First-principles data

According to rev-vdW-DF2, Ni(C₂H₅)Cl(ads) on NiAl(100) with Al termination has a d_C–C of the adsorbed species of 1.53 Å and an intra-adsorbate Ni–Cl bond length of 2.35 Å.